DFT results

According to DFT-r2SCAN, La2Mg4NiCu in Amm2 has an average QTAIM charge of La of 1.02 e, an average QTAIM charge of Mg of 0.91 e, an average QTAIM charge of Ni of -2.99 e and an average QTAIM charge of Cu of -2.68 e. According to DFT-r2SCAN, NiGeTe in P2₁/c, No. 14 has a (ρλ)_max (worst transport axis) of 49.2 ×10⁻¹⁶ Ω m². At the DFT-r2SCAN level, Sn₃AlLa₄ in Pmm2, No. 25 shows a Fermi-level DOS projected onto La 5d orbitals (per eV per La atom) of 0.72, a Fermi-level DOS projected onto La 4f orbitals (per eV per La atom) of 0.054, a Fermi-level DOS projected onto Al 3p orbitals (per eV per Al atom) of 0.21, a Fermi-level DOS projected onto Sn 5s orbitals (per eV per Sn atom) of 0.009 and a Fermi-level DOS projected onto Sn 5p orbitals (per eV per Sn atom) of 0.20. According to DFT-r2SCAN, MnCrWTa in F-43m, No. 216 has a calculated E_gap of 0.0 eV. According to r2SCAN shifted to the HSE06 gap, K₂HgSe₂O₆ in R-3m, No. 166 has a direct-transition absorption onset at α = 1 × 10⁴ cm⁻¹ of 4.25 eV, a calculated absorption onset relative to the band gap of 0.60 eV, a direct-transition absorption onset at α = 10 × 10⁴ cm⁻¹ of 5.00 eV, a coefficient of direct absorption for 589 nm light of 0.00 per μm and an ideal solar cell efficiency η (thickness L = 0.5 μm, direct absorption) of 0.0 %. According to DFT-r2SCAN, RhScSr₃O₆ in R-3c, No. 167 has a hole effective mass mh* in the (001) plane of 5.1 m₀ and an effective hole mass along the crystallographic c axis of 1.4 m₀. According to DFT-r2SCAN, Sn₃NiLa in Cmmm, No. 65 has a volume of 24 Å³/atom. According to r2SCAN shifted to the HSE06 gap, CrAcLaN₄ in P2₁/m, No. 11 has a refractive index n along [010] at λ = 589 nm of 2.76, a principal refractive index at 589 nm (axis inclined 46° to c) of 2.79 and an index of refraction at 26° to the a-axis for a wavelength of 589 nm of 2.87. According to r2SCAN+rVV10, C₂₀H₂₄N₂O₁₄Rb₂ in P-1, No. 2 has a me* of 6.10 m₀. According to r2SCAN+U, FeSiF₆ in P-1, No. 2 has a magnetic transition temperature from mean-field theory (MFT) of 1.9 K, a Curie–Weiss temperature of -2.0 K, a magnon energy bandwidth of 0.29 meV, a largest spin-wave velocity of 0.17 km s⁻¹ and a spin-wave velocity along the slowest direction of 0.02 km s⁻¹. At the DFT-HSE06 level, K3SeF7 in P4/mbm shows a calculated E_gap of 5.6 eV. At the r2SCAN+U level, MnPaGe2O8 in I-4m2 shows a Drude plasma frequency of 0.45 eV, a root mean square (RMS) electron velocity on the Fermi surface of 1.61 ×10⁵ m/s, a ρλ of 479 ×10⁻¹⁶ Ω m², a min. plasma freq. of 0.23 eV, a maximum plasma energy ħω_p of 0.53 eV and an electrical resistivity times electron mean free path (ρ·λ) for transport along the best axis of 363 ×10⁻¹⁶ Ω m².